* [WOF(OH)2(H2O)2](aq), distorted octahedron, spin multiplicity 2: ωB97M-V/SMD//B3LYP-D4 with no outer waters spin population on W 0.95